First-principles data

| Crystal | Space group | Method | S-site bond length averaged over the 6 nearest neighbours [Å] |
|---|---|---|---|
| SrCaMgS₃ | C2/c | HSE06 | 2.838 |
| CaGeS₂ | Pm | PBEsol | 2.788 |